Computed values

Formula & Space group & Case & Theory & Remark & Result \\
\hline
Ni$_3$Co$_2$ & C2/m, monoclinic & - & PBEsol+DMFT & - & maximum long-time d-shell magnetic moment in the paramagnetic phase 1.160 μB; max. d-shell μ$_{inst}$ 1.719 μB; ratio of the quasiparticle effective mass to the band mass 2.724 \\
Mn3SnC & Pm-3m & Cl substituting for C, 1 in 7 & PBEsol+DMFT & - & maximum long-time d-shell magnetic moment in the paramagnetic phase 1.301 μB; max. d-shell μ$_{inst}$ 2.296 μB \\
Co$_2$ZrP$_2$ & - & (100) slab, slab thickness of about 7 Å, surface indexed in the ordered cell & PBEsol+DMFT & - & maximum long-time d-shell magnetic moment in the paramagnetic phase 0.187 μB; max. d-shell μ$_{inst}$ 1.371 μB; ratio of the quasiparticle effective mass to the band mass 1.317 \\
Pd$_3$Fe & P6$_3$/mmc, hexagonal & - & PBEsol+DMFT & - & maximum long-time d-shell magnetic moment in the paramagnetic phase 2.989 μB; max. d-shell μ$_{inst}$ 3.098 μB \\
AlFe$_2$Ge & Pm$\bar{3}$m, cubic & Pb-on-Ge substitution (site 1 of 2), 1 out of 8 & PBEsol+DMFT & - & maximum long-time d-shell magnetic moment in the paramagnetic phase 0.350 μB; max. d-shell μ$_{inst}$ 1.690 μB \\
B2 RuV & Pm$\bar{3}$m, cubic & Ge-on-vanadium substitution, 6.25% Ge doping & PBEsol+DMFT & - & maximum long-time d-shell magnetic moment in the paramagnetic phase 0.475 μB; max. d-shell μ$_{inst}$ 1.897 μB \\
GaRhSe$_3$ & P2$_1$/m, monoclinic & - & PBEsol+DMFT & - & maximum long-time d-shell magnetic moment in the paramagnetic phase 0.000 μB; max. d-shell μ$_{inst}$ 1.166 μB \\
BaVSnF6 & P1 & neutral Ba interstitial, 27-atom cell & PBEsol+DMFT & - & maximum long-time d-shell magnetic moment in the paramagnetic phase 2.954 μB; max. d-shell μ$_{inst}$ 3.006 μB \\
Ca2LaFeO6 & R-3 & neutral Ca-on-La antisite, 40-atom cell & PBEsol+DMFT & not the ground state & maximum long-time d-shell magnetic moment in the paramagnetic phase 2.901 μB; max. d-shell μ$_{inst}$ 3.165 μB \\
Ta2MnSe4 & P-1 & Mo substituting for Mn, 1 in 4 & PBEsol+DMFT & - & maximum long-time d-shell magnetic moment in the paramagnetic phase 4.015 μB; max. d-shell μ$_{inst}$ 4.097 μB \\
delafossite AgInO2 & R-3m & Cr substituting for Ag, 7.69% Cr & PBEsol+DMFT & - & maximum long-time d-shell magnetic moment in the paramagnetic phase 4.710 μB; max. d-shell μ$_{inst}$ 4.742 μB \\
2H-AgNiO2 & P63/mmc & - & PBEsol+DMFT & - & maximum long-time d-shell magnetic moment in the paramagnetic phase 1.050 μB; max. d-shell μ$_{inst}$ 1.528 μB \\